Within r²SCAN, monoclinic In4C in P2/c, monoclinic is found to have a magnetization M of 0.00 μB per atom.